orthorhombic TlLuSiS4 (P2_12_12_1, No. 19); DFT (r2SCAN); zz component of the Tl electric-field-gradient tensor in its principal axis system 6.95 ×10²¹ V/m²; η of the EFG at Tl 0.10; zz component of the Lu electric-field-gradient tensor in its principal axis system 8.78 ×10²¹ V/m²; η of the EFG at Lu 0.80; magnitude of CQ(Lu) 741 MHz; highest nuclear quadrupole resonance frequency of lutetium 148 MHz
hexagonal Sc4C2TeS (P-6m2, No. 187); DFT (r2SCAN); zz component of the C electric-field-gradient tensor in its principal axis system 0.31 ×10²¹ V/m²; η of the EFG at C 0.00; zz component of the Te electric-field-gradient tensor in its principal axis system 1.95 ×10²¹ V/m²; η of the EFG at Te 0.00; zz component of the S electric-field-gradient tensor in its principal axis system 1.43 ×10²¹ V/m²; η of the EFG at S 0.00
monoclinic CsHgInBr4 (C2/m, No. 12); r²SCAN+rVV10; zz component of the Cs electric-field-gradient tensor in its principal axis system -2.55 ×10²¹ V/m²; η of the EFG at Cs 0.18; magnitude of CQ(Cs) 0.211 MHz; highest nuclear quadrupole resonance frequency of cesium 0.045 MHz; zz component of the In electric-field-gradient tensor in its principal axis system 4.08 ×10²¹ V/m²; η of the EFG at In 0.33
monoclinic InGa2CrS6 (C2/c, No. 15); DFT (r2SCAN); zz component of the In electric-field-gradient tensor in its principal axis system -6.20 ×10²¹ V/m²; η of the EFG at In 0.03; magnitude of CQ(In) 116 MHz; highest nuclear quadrupole resonance frequency of indium 19.3 MHz; zz component of the Ga electric-field-gradient tensor in its principal axis system -3.07 ×10²¹ V/m²; η of the EFG at Ga 0.95
rhombohedral Mg2RhCu2 (R-3m, No. 166); DFT (r2SCAN); zz component of the Cu electric-field-gradient tensor in its principal axis system -2.44 ×10²¹ V/m²; η of the EFG at Cu 0.00; magnitude of CQ(Cu) 13.0 MHz; highest nuclear quadrupole resonance frequency of copper 6.50 MHz
monoclinic Tl3Pu2HfS6 (C2/m, No. 12); r²SCAN+rVV10; zz component of the Hf electric-field-gradient tensor in its principal axis system 4.28 ×10²¹ V/m²; η of the EFG at Hf 0.24; magnitude of CQ(Hf) 349 MHz; highest nuclear quadrupole resonance frequency of hafnium 74.3 MHz
Hf3ZrZn2 (P4/mmm); DFT (r2SCAN); zz component of the Zr electric-field-gradient tensor in its principal axis system -1.32 ×10²¹ V/m²; η of the EFG at Zr 0.00; magnitude of CQ(Zr) 5.61 MHz; highest nuclear quadrupole resonance frequency of zirconium 1.68 MHz; zz component of the Zn electric-field-gradient tensor in its principal axis system -0.96 ×10²¹ V/m²; η of the EFG at Zn 0.00
YCu5Al (Pnma); DFT (r2SCAN); zz component of the Y electric-field-gradient tensor in its principal axis system 1.18 ×10²¹ V/m²; η of the EFG at Y 0.18; zz component of the Al electric-field-gradient tensor in its principal axis system -1.13 ×10²¹ V/m²; η of the EFG at Al 0.69; magnitude of CQ(Al) 4.01 MHz; highest nuclear quadrupole resonance frequency of aluminum 1.12 MHz
hexagonal Al3BC (P6_3/mmc, No. 194); DFT (r2SCAN); zz component of the B electric-field-gradient tensor in its principal axis system 0.55 ×10²¹ V/m²; η of the EFG at B 0.00; magnitude of CQ(B) 0.538 MHz; highest nuclear quadrupole resonance frequency of boron 0.269 MHz; zz component of the C electric-field-gradient tensor in its principal axis system 0.13 ×10²¹ V/m²; η of the EFG at C 0.00
orthorhombic NaTl2Br3 (Immm, No. 71); r²SCAN+rVV10; zz component of the Na electric-field-gradient tensor in its principal axis system 0.64 ×10²¹ V/m²; η of the EFG at Na 0.37; magnitude of CQ(Na) 1.61 MHz; highest nuclear quadrupole resonance frequency of sodium 0.825 MHz; zz component of the Tl electric-field-gradient tensor in its principal axis system 4.75 ×10²¹ V/m²; η of the EFG at Tl 0.41
rhombohedral CaCo2Ga (R-3m, No. 166); DFT (r2SCAN); zz component of the Ca electric-field-gradient tensor in its principal axis system -4.98 ×10²¹ V/m²; η of the EFG at Ca 0.00; magnitude of CQ(Ca) 4.91 MHz; highest nuclear quadrupole resonance frequency of calcium 1.05 MHz; zz component of the Co electric-field-gradient tensor in its principal axis system 2.13 ×10²¹ V/m²; η of the EFG at Co 0.00
hexagonal Ti6FeAs2 (P-62m, No. 189); DFT (r2SCAN); zz component of the Fe electric-field-gradient tensor in its principal axis system 9.06 ×10²¹ V/m²; η of the EFG at Fe 0.01; zz component of the As electric-field-gradient tensor in its principal axis system 0.84 ×10²¹ V/m²; η of the EFG at As 0.20; magnitude of CQ(As) 6.32 MHz; highest nuclear quadrupole resonance frequency of arsenic 3.18 MHz
tetragonal SnRuIrO6 (P4_2nm, No. 102); DFT (r2SCAN); zz component of the Sn electric-field-gradient tensor in its principal axis system 10.1 ×10²¹ V/m²; η of the EFG at Sn 0.03; zz component of the Ru electric-field-gradient tensor in its principal axis system 14.4 ×10²¹ V/m²; η of the EFG at Ru 0.02; magnitude of CQ(Ru) 160 MHz; highest nuclear quadrupole resonance frequency of ruthenium 48.1 MHz
orthorhombic Ba2LaF6 (Immm, No. 71); DFT (r2SCAN); zz component of the Ba electric-field-gradient tensor in its principal axis system 4.34 ×10²¹ V/m²; η of the EFG at Ba 0.65; magnitude of CQ(Ba) 24.8 MHz; highest nuclear quadrupole resonance frequency of barium 13.2 MHz; zz component of the La electric-field-gradient tensor in its principal axis system -2.75 ×10²¹ V/m²; η of the EFG at La 0.29
rhombohedral Sc8CSe3S4 (R-3m, No. 166); DFT (r2SCAN); zz component of the C electric-field-gradient tensor in its principal axis system -0.03 ×10²¹ V/m²; zz component of the Se electric-field-gradient tensor in its principal axis system -3.66 ×10²¹ V/m²; η of the EFG at Se 0.25
tetragonal Co4InSn6 (I-42m, No. 121); DFT (r2SCAN); zz component of the Co electric-field-gradient tensor in its principal axis system -2.33 ×10²¹ V/m²; η of the EFG at Co 0.60; magnitude of CQ(Co) 23.7 MHz; highest nuclear quadrupole resonance frequency of cobalt 4.88 MHz; zz component of the In electric-field-gradient tensor in its principal axis system 3.04 ×10²¹ V/m²; η of the EFG at In 0.00